| crystal | system | theory | result |
|---|---|---|---|
| TS3 of the acid hydrolysis of the Si-O bond in Si(OH)2F-OSi(OH)3 (a SiO2 cluster model) with H3O⁺ in water | 2 further explicit waters, etchant at 1 mol/L, associative path; at this point: Si-O breaks and H transfer | ωB97M-V/SMD//B3LYP-D4 | Si-O Wiberg bond order (bond to the leaving group) 0.28; intrinsic atomic orbital charge on the central Si 1.97 e; intrinsic atomic orbital charge on the leaving O -0.83 e |
| second intermediate in the aqueous cleavage of the Si-O bond of Si(OH)2-O in the ring Si(OH)2O(SiH2O)4 (a cluster model of SiO2) by HF with HCl | 3 further explicit waters, etchant at 1 mol/L, its parts already together, associative path; at this point: adduct | ωB97M-V/SMD//B3LYP-D4 | Si-O Wiberg bond order (bond to the leaving group) 0.38; intrinsic atomic orbital charge on the central Si 1.93 e; intrinsic atomic orbital charge on the leaving O -0.85 e; Si-F Wiberg bond order (new bond) 0.53 |
| the third transition state in the aqueous cleavage of the Si-O bond of Si(OH)F2-OSiH3 (a cluster model of SiO2) by OH⁻ | 4 further explicit waters, etchant at 1 mol/L, associative path; at this point: Si-O breaks | ωB97M-V/SMD//B3LYP-D4 | Si-O Wiberg bond order (bond to the leaving group) 0.13; intrinsic atomic orbital charge on the central Si 2.01 e; intrinsic atomic orbital charge on the leaving O -1.04 e |
| intermediate in the aqueous cleavage of the Si-O bond of Si(OH)3-OH by water (helped by ethylenediamine) | 3 further explicit waters, etchant at 1 mol/L, associative path; at this point: adduct | ωB97M-V/SMD//B3LYP-D4 | Si-O Wiberg bond order (bond to the leaving group) 0.68; intrinsic atomic orbital charge on the central Si 1.85 e; intrinsic atomic orbital charge on the leaving O -0.92 e |